Computed values

## SnPt2Sr2 in No. 15
r2SCAN meta-GGA results
Im ε_inter at ħω = 0.5 eV: 45
Im ε_inter at ħω = 0.75 eV: 26
Im ε_inter at ħω = 1 eV: 21
Im ε_inter at ħω = 1.25 eV: 16
Im ε_inter at ħω = 1.5 eV: 20
Im ε_inter at ħω = 2 eV: 16

## Ti5InSb2 in I4/mcm
r2SCAN meta-GGA results
Im ε_inter at ħω = 3 eV: 14
Im ε_inter at ħω = 5 eV: 9.5

## Al4CoSc2Ge2 in No. 139
r2SCAN meta-GGA results
Im ε_inter at ħω = 0.5 eV: 18
Im ε_inter at ħω = 0.75 eV: 23
Im ε_inter at ħω = 1 eV: 21
Im ε_inter at ħω = 1.25 eV: 25
Im ε_inter at ħω = 1.5 eV: 20
Im ε_inter at ħω = 2 eV: 16

## La2MgAs2 in P4/mbm
r2SCAN+rVV10 results
Im ε_inter at ħω = 3 eV: 10
Im ε_inter at ħω = 5 eV: 9.5

## Rh5HfSc2Si2 in No. 127
r2SCAN meta-GGA results
Im ε_inter at ħω = 3 eV: 15
Im ε_inter at ħω = 5 eV: 11

## RhPtBa2N2 in No. 47
r2SCAN meta-GGA results
Im ε_inter at ħω = 0.5 eV: 21
Im ε_inter at ħω = 0.75 eV: 11
Im ε_inter at ħω = 1 eV: 10
Im ε_inter at ħω = 1.25 eV: 4.7
Im ε_inter at ħω = 1.5 eV: 4.6
Im ε_inter at ħω = 2 eV: 3.8

## SnAg2Rb3Cl9 in No. 164
r2SCAN+rVV10 results
Im ε_inter at ħω = 3 eV: 1.5
Im ε_inter at ħω = 5 eV: 1.4

## Pt3Sc4Ge in No. 166
r2SCAN meta-GGA results
Im ε_inter at ħω = 0.5 eV: 77
Im ε_inter at ħω = 0.75 eV: 41
Im ε_inter at ħω = 1 eV: 24
Im ε_inter at ħω = 1.25 eV: 16
Im ε_inter at ħω = 1.5 eV: 12
Im ε_inter at ħω = 2 eV: 8.4

## Ta3Nb4Mo2 in C2/m
r2SCAN meta-GGA results
Im ε_inter at ħω = 0.5 eV: 103
Im ε_inter at ħω = 0.75 eV: 35
Im ε_inter at ħω = 1 eV: 20
Im ε_inter at ħω = 1.25 eV: 16
Im ε_inter at ħω = 1.5 eV: 17
Im ε_inter at ħω = 2 eV: 21

## ScBaF6 in No. 166
r2SCAN meta-GGA results
Im ε_inter at ħω = 3 eV: 0.00
Im ε_inter at ħω = 5 eV: 0.00

## Al12Mo in No. 204
r2SCAN meta-GGA results
Im ε_inter at ħω = 0.5 eV: 83
Im ε_inter at ħω = 0.75 eV: 66
Im ε_inter at ħω = 1 eV: 94
Im ε_inter at ħω = 1.25 eV: 60
Im ε_inter at ħω = 1.5 eV: 53
Im ε_inter at ħω = 2 eV: 47

## Mo4Nb2Ti5 in No. 2
r2SCAN meta-GGA results
Im ε_inter at ħω = 3 eV: 17
Im ε_inter at ħω = 5 eV: 13

## Sn2Bi2Te5 in No. 164
r2SCAN+rVV10 results
Im ε_inter at ħω = 0.5 eV: 26
Im ε_inter at ħω = 0.75 eV: 27
Im ε_inter at ħω = 1 eV: 29
Im ε_inter at ħω = 1.25 eV: 33
Im ε_inter at ħω = 1.5 eV: 34
Im ε_inter at ħω = 2 eV: 37

## SnRuNiSc in No. 216
r2SCAN meta-GGA results
Im ε_inter at ħω = 0.5 eV: 33
Im ε_inter at ħω = 0.75 eV: 30
Im ε_inter at ħω = 1 eV: 18
Im ε_inter at ħω = 1.25 eV: 19
Im ε_inter at ħω = 1.5 eV: 19
Im ε_inter at ħω = 2 eV: 18

## BiNi4Sr2Sb3 in No. 115
r2SCAN meta-GGA results
Im ε_inter at ħω = 3 eV: 9.2
Im ε_inter at ħω = 5 eV: 6.3

## Ag5PtLa6 in No. 65
r2SCAN meta-GGA results
Im ε_inter at ħω = 3 eV: 6.8
Im ε_inter at ħω = 5 eV: 6.2